{"formula": "CdAl4As4Se", "sg": "R3m", "case": "small electron polaron", "xc": "r2SCAN", "remark": "no self-trapped carrier was found", "trapping energy [eV]": 0.00}
{"formula": "InSiTe3", "sg": "C2/m", "case": "small electron polaron", "xc": "r2SCAN+rVV10", "remark": "no self-trapped carrier was found", "trapping energy [eV]": 0.00}
{"formula": "Na2BeB2O5", "sg": "C2/c", "case": "small electron polaron", "xc": "r2SCAN", "trapping energy [eV]": 0.39, "level below conduction band [eV]": 2.83, "distortion energy [eV]": 2.44}
{"formula": "ordered ZnSn0.5Si0.5N2", "sg": "Pmn2_1", "case": "hole trapped by its own lattice distortion", "xc": "r2SCAN", "remark": "no self-trapped carrier was found", "trapping energy [eV]": 0.00}
{"formula": "CaSc2S4", "sg": "Pnma", "case": "small electron polaron", "xc": "r2SCAN", "remark": "no self-trapped carrier was found", "trapping energy [eV]": 0.00}
{"formula": "Te3SeO8", "sg": "P-1", "case": "small electron polaron", "xc": "r2SCAN+rVV10", "trapping energy [eV]": 0.54, "level below conduction band [eV]": 2.34, "distortion energy [eV]": 1.80, "hopping barrier [eV]": 0.45}
{"formula": "Nb2Pd3Se8", "sg": "Pbam", "case": "self-trapped electron", "xc": "r2SCAN", "remark": "no self-trapped carrier was found", "trapping energy [eV]": 0.00}
{"formula": "GaPoBr", "sg": "P2_1/c", "case": "hole trapped by its own lattice distortion", "xc": "r2SCAN+rVV10", "trapping energy [eV]": 0.03, "level above valence band [eV]": 1.31, "distortion energy [eV]": 1.28}
{"formula": "TiSn7O16", "sg": "Immm", "case": "hole trapped by its own lattice distortion", "xc": "r2SCAN", "trapping energy [eV]": 0.30, "level above valence band [eV]": 1.37, "distortion energy [eV]": 1.07, "hopping barrier [eV]": 0.27}
{"formula": "NdOCl", "sg": "P4/nmm", "case": "self-trapped hole", "xc": "r2SCAN", "trapping energy [eV]": 0.55, "level above valence band [eV]": 1.41, "distortion energy [eV]": 0.86}
{"formula": "As2Se3", "sg": "C2/m", "case": "small electron polaron", "xc": "r2SCAN+rVV10", "remark": "no self-trapped carrier was found", "trapping energy [eV]": 0.00}
{"formula": "chalcopyrite AgGaSe2", "sg": "I-42d", "case": "hole trapped by its own lattice distortion", "xc": "r2SCAN+rVV10", "remark": "no self-trapped carrier was found", "trapping energy [eV]": 0.00}
{"formula": "ZnBe2S3", "sg": "Fdd2", "case": "self-trapped electron", "xc": "r2SCAN", "remark": "no self-trapped carrier was found", "trapping energy [eV]": 0.00}
{"formula": "BaSc2Te4", "sg": "Pnma", "case": "small electron polaron", "xc": "r2SCAN+rVV10", "remark": "no self-trapped carrier was found", "trapping energy [eV]": 0.00}
{"formula": "Ba2ZrTiO6", "sg": "Fm-3m", "case": "self-trapped hole", "xc": "r2SCAN", "trapping energy [eV]": 0.27, "level above valence band [eV]": 1.09, "distortion energy [eV]": 0.82}
{"formula": "BaB2Se4", "sg": "Cccm", "case": "small electron polaron", "xc": "r2SCAN+rVV10", "remark": "no self-trapped carrier was found", "trapping energy [eV]": 0.00}